Crystal & Space group & System & Functional & Remark & Highest zone-center phonon [cm-1] \\
\hline
Co$_2$ZrSi$_2$ & No. 139 & pressurized to 15 GPa & PET-OMAD-S (machine-learned potential) & without LO-TO splitting & 578 \\